Calculated properties

FeNi$_2$SbO$_6$ (R3, no. 146) / Boltzmann equation in r²SCAN+U / off-diagonal share of the phonon thermal conductivity at 300 K in an r2SCAN+U BTE calculation: 1.65 % / average phonon linewidth-to-frequency ratio at 300 K from the Boltzmann transport equation with r2SCAN+U: 1.33 %
copper zinc tungsten oxide (Cu$_3$ZnW$_4$O$_{16}$) (P1, no. 1) / Boltzmann equation in r²SCAN+U / off-diagonal share of the phonon thermal conductivity at 300 K in an r2SCAN+U BTE calculation: 12.00 % / average phonon linewidth-to-frequency ratio at 300 K from the Boltzmann transport equation with r2SCAN+U: 2.10 %